{"compound": "W2Nb2S5Te3", "space_group": "Cm, no. 8", "method": "PET-OMat-S (machine-learned potential)", "remark": "doubtful: it includes the strain energy of another functional's geometry", "mixing enthalpy with respect to Cm W4S5Te3 and Cm Nb4S5Te3 [meV/atom]": -7.427}